DFT results

Cs2KNiBr6 (P-3m1, trigonal); r²SCAN+U+rVV10; states at the Fermi level per eV per atom of its element (Ni 3d): 0.20; states at the Fermi level per eV per atom of its element (Br 4p): 0.33
Ba2Au6ZnSn (C2/m, monoclinic); r²SCAN; states at the Fermi level per eV per atom of its element (Ba 5d): 0.43; states at the Fermi level per eV per atom of its element (Au 5d): 0.055; states at the Fermi level per eV per atom of its element (Zn 3d): 0.008; states at the Fermi level per eV per atom of its element (Sn 5s): 0.066; states at the Fermi level per eV per atom of its element (Sn 5p): 0.45
SrCa2RhIn (P4/mmm, tetragonal); r²SCAN; states at the Fermi level per eV per atom of its element (Sr 4d): 0.52; states at the Fermi level per eV per atom of its element (Ca 3d): 0.21; states at the Fermi level per eV per atom of its element (Rh 4d): 0.41; states at the Fermi level per eV per atom of its element (In 5s): 0.020; states at the Fermi level per eV per atom of its element (In 5p): 0.68
La2Co4Ge3P (P4mm); r²SCAN; states at the Fermi level per eV per atom of its element (La 5d): 0.65; states at the Fermi level per eV per atom of its element (La 4f): 0.079; states at the Fermi level per eV per atom of its element (Co 3d): 0.73; states at the Fermi level per eV per atom of its element (Ge 4s): 0.036; states at the Fermi level per eV per atom of its element (Ge 4p): 0.30; states at the Fermi level per eV per atom of its element (P 3p): 0.19
Mn2WSe4 (P1); r²SCAN; states at the Fermi level per eV per atom of its element (W 5d): 0.40; states at the Fermi level per eV per atom of its element (Mn 3d): 0.30; states at the Fermi level per eV per atom of its element (Se 4p): 0.16
LaIr2SnGe (P4/nmm); r²SCAN; states at the Fermi level per eV per atom of its element (Ge 4p): 0.54
V2FePd5 (Pbam, orthorhombic); r²SCAN; states at the Fermi level per eV per atom of its element (V 3d): 1.20; states at the Fermi level per eV per atom of its element (Fe 3d): 0.57; states at the Fermi level per eV per atom of its element (Pd 4d): 0.27
Ag2CrCl6 (P-1, triclinic); r²SCAN+U+rVV10; states at the Fermi level per eV per atom of its element (Ag 4d): 0.50; states at the Fermi level per eV per atom of its element (Cr 3d): 0.028; states at the Fermi level per eV per atom of its element (Cl 3p): 0.24
CoAl2 (P4/mmm, tetragonal); r²SCAN; states at the Fermi level per eV per atom of its element (Co 3d): 0.74; states at the Fermi level per eV per atom of its element (Al 3p): 0.25
Ba4Rh2Ag5 (P2/m, monoclinic); r²SCAN; states at the Fermi level per eV per atom of its element (Ba 5d): 0.49; states at the Fermi level per eV per atom of its element (Rh 4d): 0.97; states at the Fermi level per eV per atom of its element (Ag 4d): 0.042
Zr4Al11Si (Pmmm, orthorhombic); r²SCAN; states at the Fermi level per eV per atom of its element (Zr 4d): 0.60; states at the Fermi level per eV per atom of its element (Al 3p): 0.12; states at the Fermi level per eV per atom of its element (Si 3p): 0.23
Mo3Ga8 (C2/m); r²SCAN; states at the Fermi level per eV per atom of its element (Mo 4d): 0.17; states at the Fermi level per eV per atom of its element (Ga 4s): 0.001; states at the Fermi level per eV per atom of its element (Ga 4p): 0.009
ZrNb3V8 (P3m1, trigonal); r²SCAN; states at the Fermi level per eV per atom of its element (Zr 4d): 0.86; states at the Fermi level per eV per atom of its element (Nb 4d): 0.77; states at the Fermi level per eV per atom of its element (V 3d): 1.15
Sr8TlIn2 (C2/m); r²SCAN; states at the Fermi level per eV per atom of its element (Sr 4d): 0.28; states at the Fermi level per eV per atom of its element (Tl 6s): 0.008; states at the Fermi level per eV per atom of its element (Tl 6p): 0.21; states at the Fermi level per eV per atom of its element (In 5s): 0.008; states at the Fermi level per eV per atom of its element (In 5p): 0.16
PbYbCuSe3 (Cmcm, orthorhombic); r²SCAN; states at the Fermi level per eV per atom of its element (Pb 6s): 0.037; states at the Fermi level per eV per atom of its element (Pb 6p): 0.039; states at the Fermi level per eV per atom of its element (Yb 5d): 0.052; states at the Fermi level per eV per atom of its element (Yb 4f): 1.87; states at the Fermi level per eV per atom of its element (Cu 3d): 0.38; states at the Fermi level per eV per atom of its element (Se 4p): 0.33
CsRb2TcBr8 (P2/m, monoclinic); r²SCAN+rVV10; states at the Fermi level per eV per atom of its element (Tc 4d): 0.00; states at the Fermi level per eV per atom of its element (Br 4p): 0.002